Crystal; Case; Theory; Remark; Mo 3d5/2 XPS peak position on a Fermi-referenced binding-energy scale calibrated with one measured line [eV]; EB(Mo 3d5/2) − EB(substrate Mo 3d5/2) [eV]
clean Mo(110); "surface Mo atom (bonded to 10 Mo, and to O and Cu of the adsorbate; 0.1 Å above the adsorbate-free surface's top heavy atom) beside the adsorbed product of the step Cu(acac)2 → Cu(acac)* + acac*, adsorbed at an areal density of 0.89/nm²"; RPBE ΔSCF on r²SCAN+rVV10 geometries; "its lab check passed, but had no case like this; the product may have lower forms"; 227.95; 0.05